First-principles data

With r²SCAN, we obtain for Zn5S2Se2Te (No. 44) a lowest optical phonon at the zone centre (negative if imaginary) of 49.73 cm⁻¹, a mean lattice thermal conductivity at 300 K of 10.97 W/(m K) and a mean lattice thermal conductivity at 300 K with a single isotope of each element of 11.39 W/(m K). With HSE, we obtain for TaNb2C3 (P-62c) a calculated band gap of 0.00 eV. Calculations on Ta (No. 229) (-1.2% strain applied along the [111] axis) with r²SCAN yield a phonon-limited resistivity at 300 K of 14.3 μΩ cm. In the lab, unstrained Ta (Im-3m) shows a resistivity of 12.4 μΩ cm (bulk). Calculations on AuZnBa4 (No. 123) with MACE-MPA-0 (machine-learned potential) yield an energy of formation of -0.25 eV/atom. Calculations on β-SrSi2 (I41/amd) with OFR2 yield a density of states within about 0.2 eV of the Fermi level of 0.297 states/eV per atom. Calculations on GeSi4 (Imma) with r²SCAN yield a shear modulus (Hill average) of 66.67 GPa, a Young's modulus (Hill average) of 161.2 GPa, a Poisson's ratio (Hill average) of 0.209, a Vickers hardness (empirical estimate) of 10.07 GPa and a longitudinal speed of sound in a polycrystal of 7.797 km/s. When Si0.8Ge0.2 (alloy, Fd-3m) is measured, the Young's modulus is 141 GPa (polycrystal, n-type, ball milled, spark plasma sintered, nanoindentation), the Poisson's ratio is 0.235 (polycrystal, n-type, ball milled and hot pressed) and the nanoindentation hardness is 13.7 GPa (polycrystal, n-type, spark plasma sintered). With SCAN0, we obtain for ordered BaS0.5Se0.5 (No. 123) (cell parameters taken from Sr2SSe) a calculated smallest direct gap of 3.456 eV. With r²SCAN, we obtain for Sn2Ge3S2Se3 (R3m) (at 1 GPa) (remark: without LO-TO splitting) a top optical phonon of 257 cm-1. With mBJ, we obtain for In2AgPSe2 (No. 119) a mean electron mass of 0.14 m_e. Calculations on Mg5CdZn4Sn2 (I4/mmm) with r²SCAN yield a density of states within about 0.4 eV of the Fermi level of 0.347 states/eV per atom and a highest zone-centre vibration of the computed cell of 255.9 cm⁻¹. Calculations on Pt2Ti2S3Se5 (No. 6) (+2.25% strain applied along the [001] axis) with HSE06+D3(BJ) (remark: doubtful) yield a calculated smallest direct gap of 0.237 eV. Calculations on PtLaGe3 (No. 107) with N12 yield a density of states within about 0.2 eV of the Fermi level of 0.293 states/eV per atom. Calculations on Al2InSc4N7 (No. 160) with r²SCAN+rVV10 yield a calculated band gap of 1.18 eV. With GGA-PBEsol, we obtain for Pd6ZrSc (No. 123) an elastic constant C33 of 259.2 GPa, an elastic constant C44 of 107.8 GPa, a Poisson's ratio (Hill average) of 0.299, a longitudinal speed of sound in a polycrystal of 5.330 km/s, a transverse speed of sound in a polycrystal of 2.855 km/s and an elastic Debye temperature of 381.0 K. Calculations on HfRh2Pt (P4/mmm) with SCAN yield a density of states within about 0.2 eV of the Fermi level of 0.521 states/eV per atom and a mean Fermi velocity of 5.394 10⁵ m/s. Calculations on PbTiBa2O6 (No. 225) with r²SCAN (remark: without LO-TO splitting) yield a top optical phonon of 733 cm-1. With r²SCAN, we obtain for In3AsN2 (Cmc21) a mean distance from As to its 4 nearest neighbours of 2.627 Å. Calculations on GaAlIn2S4 (No. 121) with GGA-PBEsol yield a density of states within about 0.2 eV of the Fermi level of 0.063 states/eV per atom, a shear modulus (Hill average) of 26.22 GPa, a Young's modulus (Hill average) of 64.52 GPa, an elastic constant C11 of 74.00 GPa, an elastic constant C12 of 24.61 GPa and an elastic constant C13 of 12.11 GPa. Calculations on HgGaI4 (P-1) with PET-MAD-S 1.6+D3(BJ) (machine-learned potential) yield a volume of 38.4 Å³/atom. With GGA-PBEsol, we obtain for AgTa (No. 123) a volume of 16.9 Å³/atom. With WC, we obtain for Pt3Sb (P63/mmc) a density of states within about 0.2 eV of the Fermi level of 0.768 states/eV per atom. With r²SCAN, we obtain for Zn10PdNi (No. 12) a density of 8.416 g/cm³, a mean distance to the nearest neighbour of 2.619 Å, a lattice constant a of 7.639 Å, a lattice constant b of 7.381 Å, a lattice constant c of 6.040 Å and a β of the conventional cell of 108.4 °. With AFQMC, we obtain for ZnTe (No. 216) (pressure: 4 GPa) a bulk modulus of 65 GPa. As measured, ZnTe (zincblende, F-43m) at ambient pressure has a bulk modulus of 51 GPa. Calculations on H2BiSbS4 (No. 8) with rVV10 yield a mean electron mass of 0.37 m_e.